Calculated properties

compound	space group	functional	mass per unit volume [g/cc]	ΔE vs. competing phases [meV per atom]	cohesive energy [eV per atom]
(O2)Al2F8	Immm	r2SCAN+rVV10	3.19	128	4.21
CsLiMgH₄	No. 160	r2SCAN	2.70	31	2.25